{"compound": "WN", "space_group": "P63mc", "system": "(10-10) surface, 10.1 Å film", "method": "DFT-PBE", "work function [eV]": 4.84, "experiment": "WN (phase not stated): work function 5 eV (capacitor top electrode material)"}
{"compound": "Si₂GeN₄(010) surface", "space_group": "P2₁/m, monoclinic", "system": "7.4 Å slab", "method": "DFT (LDA)", "remark": "doubtful: it includes the strain energy of another functional's geometry", "surface energy [J/m²]": 2.88}
{"compound": "Na₇LiB₄O₁₀", "space_group": "P1, triclinic", "method": "DFT (LDA)", "mean electron effective mass [electron masses]": 0.54}
{"compound": "Ti₆CN₅", "space_group": "P2/m, monoclinic", "system": "Pb incorporated on the Ti sublattice (site 2 of 4), 1 in every 12 substituted", "method": "DFT-PBE", "lattice constant a [Å]": 4.357, "lattice constant b [Å]": 4.344, "lattice constant c [Å]": 6.884, "mean distance from the doped site to its 6 nearest neighbours [Å]": 2.336, "change in volume per atom [%]": 6.667}